DFT results

We ran RPBE on bulk diffusion of Mg in Al (remark: the same calculation in r2SCAN missed its lab check) and found that its Mg_Al–V_Al pair migration barrier is 0.55 eV.